compound & space group & method & atomic volume [Å³ per atom] \\
\hline
FeTiSiO5 & Cc & r2SCAN+U & 11.4 \\